wurtzite Al0.75Sc0.25N with La on 16.7% of the cation sites, (0001) film at +3% biaxial strain, one quasi-random Al28Sc12La8N48 cell / GGA-PBEsol (remark: not checked against measurements) / longitudinal acoustic velocity along c (open circuit) 7.01 km s⁻¹
Sb-doped β-Ga₂O₃ (C2/m, 4.17% of Ga sites substituted, 1.6×10²¹ cm⁻³), periodic array of neutral dopants, site beside 6 O, at the undoped r2SCAN lattice, site symmetry m, no spin-orbit coupling / r²SCAN (remark: not checked against measurements; another form is close in energy, and other methods may prefer it) / doping-induced shift of the lowest sublevel of the split valence band edge -0.068 eV / weight of the lowest split VBM level in the spectral function 11 % / E_v(doped) − E_v(undoped) for the second-lowest sublevel of the split edge -0.020 eV / spectral weight carried by the second-lowest component of the split valence band maximum 81 %